First-principles data

[HISS] Au5Zn3 in #123, at 5 GPa: mean atomic volume = 15.6 Å3/atom